Computed values

[DFT-LDA] orthorhombic ZnGeSbAs (space group I2_12_12_1, orthorhombic) (remark: doubtful: it includes the strain energy of another functional's geometry): energy of mixing ΔE_mix (reference states: ZnGeAs2 and ZnGeSb2, both in space group I-42d) = 26.85 meV per atom